Calculated properties

With TASK on r2SCAN+rVV10 geometries, we obtain for an orthorhombic (Pca2_1) Hf0.5Zr0.5O2(001) ferroelectric capacitor with Ti-terminated TiN(111) electrodes at zero bias (8 cation planes thick, ordered alloy, rock-salt TiN strained to fit the film, abrupt single-domain model, polarization counted from cubic fluorite, with Ta in place of all the outermost cations and 1/2 O added for each outermost cation at its top interface) (remark: not checked against measurements) an up-minus-down polarization difference in n-type SBH, averaged over both electrodes of 0.30 eV.